beta-carborundum, Al_C, defect density 1e20 cm-3, +1 charge state, 2 unpaired spins, electron-phonon scattering not included by HSE06 (partly with r2SCAN force constants) + T-matrix and Boltzmann transport (remark: the same calculation in r2SCAN missed its lab check on dopants that give free carriers; the defect's scattering is probably a little low; leaves out scattering by the defect's spin or reorientation; may not be converged in the phonon mesh; rough, as its electronic state depends on the k-points) → κL (300 K, boundary MFP 20 nm) 26.3 W/m-K, κL (300 K, boundary MFP 100 nm) 51.4 W/m-K, κL (300 K, boundary MFP 1000 nm) 82.8 W/m-K
GaN (gallium mononitride), Ag_Ga, charge state -2, free-carrier scattering neglected, defect concentration 1 × 10²⁰ cm⁻³, directionally averaged by PBEsol (partly with r2SCAN force constants) + T-matrix and Boltzmann transport (remark: the same calculation in r2SCAN missed its lab check on dopants that give free carriers; the defect's scattering is probably a little low) → lattice thermal conductivity at 300 K with defect scattering from force-constant changes only 98.9 W/m-K
alpha-Ga2O3 in R-3c, interstitial H, charge +1, no free-carrier scattering, 1e20 defects/cm³ by r2SCAN + T-matrix and Boltzmann transport (remark: this method missed its lab check on dopants that give free carriers; the defect's scattering is probably a little low) → phonon thermal conductivity normal to the c-axis at 300 K 15.1 W/m-K, κph(300 K) along c 15.8 W/m-K
rutile GeO2 in P42/mnm, Sn on Ge's site, neutral, 1e20 defects/cm³ by PBEsol (partly with r2SCAN force constants) + T-matrix and Boltzmann transport (remark: the same calculation in r2SCAN missed its lab check) → phonon thermal conductivity normal to the c-axis at 300 K 32.2 W/m-K, κph(300 K) along c 52.8 W/m-K